DFT results

SnSr2Sb2 (100) surface in P4/mbm, 8.2 Å film
functional: PET-OMAD-S (machine-learned potential)
surface energy: 0.50 J/m2

GaZn2Ti3 (110) surface in P4/mmm, 4.0 Å film
functional: r²SCAN+D3(BJ)+SOC
remark: doubtful: it includes the strain energy of another functional's geometry
surface energy: 2.07 J/m2

RhTi2S4 (001) surface in C2/m, 10.4 Å film
functional: r²SCAN-L
remark: doubtful: it includes the strain energy of another functional's geometry
surface energy: 1.58 J/m2

MoW5 (110) surface in C2/m, 6.0 Å film
functional: r²SCAN+SOC
remark: doubtful: it includes the strain energy of another functional's geometry
surface energy: 4.06 J/m2

In2AuBaGe (100) surface in I4mm, 7.0 Å film
functional: r²SCAN+SOC
surface energy: 0.68 J/m2

AlRh3 (100) surface in I4/mmm, 5.7 Å film
functional: HSE06
remark: doubtful: it includes the strain energy of another functional's geometry
surface energy: 2.49 J/m2

LaO3 in Cmcm, (001) surface, 6.2 Å film
functional: PET-MAD-S 1.6 (machine-learned potential)
surface energy: 0.79 J/m2

CrMoW2N4 (11-20) surface in P-6m2, 5.6 Å film
functional: HSE06
remark: doubtful: it includes the strain energy of another functional's geometry
surface energy: 2.19 J/m2